DFT results

When CoMo2Ti3 (P4/mmm, #123) is calculated with DFT (PBEsol), the bulk modulus is 186 GPa.

We ran r2SCAN meta-GGA on Ga3Au2Ca (P6/mmm, #191) and found that its volume is 19.1 Å³/atom.

When Ti2MgSrO6 (Fm-3m, #225) is calculated with LDA+U, the electron effective mass is 0.38 m_e.

When Ti2WAl9 (Fmmm) is calculated with r2SCAN meta-GGA, the electron-phonon coupling constant λ is 0.145 and the electrons' mean free path at 300 K is 13.62 nm.

When LuBaO6Br (P312, #149) (on the lattice of BaLuO6I) is calculated with r2SCAN meta-GGA, the mean distance to the nearest neighbour is 1.966 Å and the mean distance from the Br site to its 6 nearest neighbours is 1.814 Å.

When In4ScLu3 (I4/mmm, #139) is calculated with HSE06 hybrid DFT, the calculated band gap is 0.00 eV.

We ran rVV10 on VOCl (C2/m, #12) and found that its mean distance from the O site to its 3 nearest neighbours is 1.941 Å.

When AlGaInP3 (Pmm2, #25) is calculated with GFN1-xTB (tight binding), the shear modulus (Hill average) is 33.09 GPa, the Young's modulus (Hill average) is 86.08 GPa, the Poisson's ratio (Hill average) is 0.301, the Vickers hardness (empirical estimate) is 4.996 GPa, the longitudinal speed of sound in a polycrystal is 5.644 km/s and the transverse speed of sound in a polycrystal is 3.012 km/s.

When NbHf2Zr3N6 (P3m1, #156) (on the lattice of Zr3Ti2NbN6) is calculated with r2SCAN meta-GGA, the calculated band gap is 0.00 eV.

We ran HSE06 hybrid DFT on Nb6CN5 (P-6m2, #187) and found that its formation energy is -1.13 eV/atom.

When ZnCd2BeS4 (R3m, #160) (-1.2% uniaxial strain along [11-20]) is calculated with HSE06 hybrid DFT, the calculated smallest direct gap is 2.549 eV.

We ran DFT (PBEsol) on In3Al2GaN6 (C2/m) and found that its hole mass (harmonic mean over directions) is 0.577 m_e, its shear modulus (Hill average) is 124.3 GPa, its Young's modulus (Hill average) is 311.4 GPa, its Poisson's ratio (Hill average) is 0.252 and its longitudinal speed of sound in a polycrystal is 7.216 km/s.

We ran SevenNet-l3i5+D3(BJ) (machine-learned potential) on Sb2SnSe5 (P1, #1) and found that its volume is 31.3 Å³/atom.

When BaSrGe (F-43m) is calculated with PET-OMAD-S (machine-learned potential), the volume is 38.8 Å³/atom.

We ran PBEsol+DMFT on Co2YP2 (I4/mmm, #139) and found that its largest lasting moment of a d shell in the paramagnet is 0.365 μB, its largest instantaneous moment of a d shell is 1.382 μB and its mass enhancement of the quasiparticles is 1.668.

We ran HSEsol on Ru2N (P6_3/mmc, #194) and found that its density of states within about 0.2 eV of the Fermi level is 0.691 states/eV per atom.